Computed values

crystal	system	theory	remark	quadrupole coupling C_Q of ¹⁷O [MHz]	field-gradient asymmetry η
amorphous In-Zn oxide (In:Zn = 1:2)	O atom (bonded to 2 In and 2 Zn; 3.54 Å from the defect) at interstitial H (charge -1; as a hydroxyl; nearest metals Zn at 2.3 Å, Zn at 2.5 Å, In at 2.6 Å, In at 2.6 Å and In at 2.8 Å)	r2SCAN	such values missed their lab check; a learned potential made the glass; it may ionize in a larger cell; metals trap two of the electrons, and in HSE06 such forms are almost never as stable as charge +1; includes a lasting rearrangement of the glass	3.19	0.51